* ZnAl2GeN4 in I-42m: r²SCAN+rVV10 direction-averaged CLTE at 300 K (full QHA with r2SCAN) 3.5 ppm/K, r²SCAN fraction of the positive part of CTE(300 K) compensated by modes with γ_i < 0 1 %, largest principal value of the r²SCAN thermal expansion tensor at 300 K 3.7 ppm/K, r²SCAN coefficient of thermal expansion along the direction of lowest expansion at 300 K 3.1 ppm/K, thermal expansion coefficient along the axis of lowest expansion at 300 K from dispersion-corrected r2SCAN 3.1 ppm/K
* chalcopyrite silver gallium telluride: r²SCANh (remark: without LO-TO splitting) highest phonon wavenumber at q = 0 (without LO–TO splitting) 205 cm⁻¹
* Nb₁₂O₂₉ in C2/m, No. 12, (001) surface plane: r2SCAN meta-GGA specific surface energy 0.58 J m⁻²
* PdCu₄ in P4₂/m, No. 84, (121) surface plane: r2SCAN meta-GGA specific surface energy 1.72 J m⁻²
* ScGa(BO₃)₂ in R3̄, No. 148: r2SCAN meta-GGA cell volume per atom 9.3 A^3/atom
* CaGaO(BO₃) in Ccc2, No. 37: r2SCAN meta-GGA κ_lat along the highest-conductivity axis (T = 300 K, r²SCAN) 4.07 W m⁻¹ K⁻¹
* Li₂Er₂B₂TeO₁₀ in P2₁/c, No. 14: Meep, on r²SCAN with the gap of HSE06 wire-grid PER at 193 nm 4.8 dB, WGP transmission T (λ = 193 nm) 72 %
* Ta2W5 in I4/mmm: r2SCAN meta-GGA heat of formation -0.10 eV/atom